* ruthenium film growth reaction Ru(CH2CHCHCH2)(CO)3(g) + 4 NH3(g) → Ru(s) + 4 HCN(g) + 3 CO(g) + 7 H2(g): rev-vdW-DF2 (remark: this method missed its lab check, putting depositions too far uphill) ΔE_elec of reaction 10.84 eV, Gibbs free energy change at 200 °C for gaseous reactants and products each at 1 bar 3.31 eV, Gibbs free energy change at 300 °C for gaseous reactants and products each at 1 bar 2.10 eV, Gibbs free energy change at 400 °C for gaseous reactants and products each at 1 bar 0.88 eV